Crystal  Case  Theory  Remark  Log10 of the reaction probability per collision from the gas (300 °C, if the layer doesn't block it)
the reaction Ru(EtCp)2* → Ru(EtCp)* + (EtCp)* on Ru(10-15) precovered with 1.2 (EtCp) per nm²  1.69 nm² cell  harmonic transition-state theory on RPBE//rev-vdW-DF2  the barrier may be far too high, as the path may not begin at the reactant's lowest pose; may be too fast, as any rise to the separated fragments isn't counted  -10.0